Simulation summary

Compound & Space group & Theory & Remark & Result \\
\hline
trigonal Sr$_2$LaFe$_3$O$_9$ & P-3m1 & r²SCAN+U & - & average Bader volume of Sr 15.3 Å^3; average Bader volume of La 17.3 Å^3; average Bader volume of Fe 6.7 Å^3; average Bader volume of O 11.8 Å^3 \\
tetragonal Fr2 S4 U1 & I4/mmm, tetragonal & r²SCAN shifted to the HSE06 gap + spin-orbit coupling & - & refractive index perpendicular to the c axis at 589 nm 2.56; c-axis refractive index at 589 nm 2.88 \\
double perovskite calcium magnesium tungstate & - & r²SCAN + spin-orbit coupling & - & VB spin splitting 0.00 meV; spin-splitting coefficient α$_{VB}$ 0.00 eV Å; conduction-band spin splitting 0.00 meV; CB spin-splitting coefficient α 0.00 eV Å \\
tetragonal LaY$_4$Au$_5$ & P4/mmm & r2SCAN meta-GGA & - & single-crystal elastic constant C11 129 GPa; single-crystal elastic constant C12 69.3 GPa; single-crystal elastic constant C13 69.1 GPa; single-crystal elastic constant C33 137 GPa; single-crystal elastic constant C44 29.1 GPa; single-crystal elastic constant C66 35.4 GPa \\
tetragonal Ba$_2$InO$_4$ & I4/mmm & r2SCAN meta-GGA & - & Ba 5p orbital occupancy per atom 5.9; mean energy of the filled barium 5p states measured from the Fermi level -10.52 eV; In 5s orbital occupancy per atom 0.5; mean energy of the filled indium 5s states measured from the Fermi level -4.89 eV; In 5p orbital occupancy per atom 0.7; mean energy of the filled indium 5p states measured from the Fermi level -2.82 eV \\
Zr2Pd3Pt3 & Pmmm & r2SCAN meta-GGA & - & product of resistivity and electron mean free path along the least favourable axis 73.5 ×10⁻¹⁶ Ω m² \\
rhombohedral NiAuS$_2$ & R-3m & r2SCAN meta-GGA & - & Ni spin moment magnitude (with SOC) 0.81 μB \\
tetragonal Ca$_2$Au$_4$InGe$_3$ & P-4m2 & r2SCAN meta-GGA & - & bandwidth of hyperbolic dispersion 0.00 eV; mean ε2 over 800–2500 nm (interband only, no Drude term) 27 \\
monoclinic NaTl$_3$Ce$_2$S$_6$ & C2/m & r²SCAN+rVV10 & - & mean Bader charge on sodium atoms 0.86 e; mean Bader charge on thallium atoms 0.61 e; mean Bader charge on cerium atoms 1.94 e; mean Bader charge on sulfur atoms -1.10 e \\
orthorhombic Sr$_3$Zn$_4$Sn$_4$ & Immm & r2SCAN meta-GGA & - & DOS at the Fermi level 0.26 per eV per atom \\
monoclinic Rb$_2$PrDyTe$_4$ & P2/m & HSE06 hybrid DFT & 4f levels left out & calculated min. direct gap 1.89 eV; calculated SOC-corrected band gap 1.60 eV; calculated lowest direct bandgap including spin-orbit interaction 1.60 eV \\
Ti3Ta2Al3 & Immm & r2SCAN meta-GGA & - & net magnetization 0.0 Bohr magnetons per atom \\
orthorhombic CaInSb & Cmcm & r²SCAN+rVV10 & - & electric field gradient (EFG) V$_{zz}$ at calcium nuclei 0.67 ×10²¹ V/m²; Ca quadrupolar asymmetry parameter η$_Q$ 0.41; size of the Ca NMR quadrupolar coupling C$_Q$ 0.659 MHz; maximum calcium nuclear quadrupole resonance (NQR) frequency 0.139 MHz; electric field gradient (EFG) V$_{zz}$ at indium nuclei 14.4 ×10²¹ V/m²; In quadrupolar asymmetry parameter η$_Q$ 0.84 \\
tetragonal Zr$_5$MoRh$_4$ & P4/mmm & r2SCAN meta-GGA & - & shear modulus G 44.0 GPa; Young's modulus of elasticity 122 GPa; ν 0.38; density 8.98 g cm⁻³; bulk modulus B 170 GPa; universal anisotropy index (5G_V/G$_R$ + K$_V$/K$_R$ − 6) 0.44 \\
trigonal K$_2$O$_8$P$_2$RbTb & #164 & r2SCAN meta-GGA & - & electron DOS mass m$_{de}$ 0.48 m0; N$_c$ at 300 K 8.4e+18 per cm³; energy separation between the two lowest conduction bands 0.22 eV; hole mass 7.5 m0; hole density-of-states effective mass 15 m0; valence band effective density of states N$_v$ at 300 K 1.4e+21 per cm³ \\
tetragonal ordered Zr$_{0.2}$Ti$_{0.8}$Fe & P4/mmm & r2SCAN meta-GGA & - & average Bader volume of Zr 14.3 Å^3; average Bader volume of Ti 10.4 Å^3; average Bader volume of Fe 17.2 Å^3 \\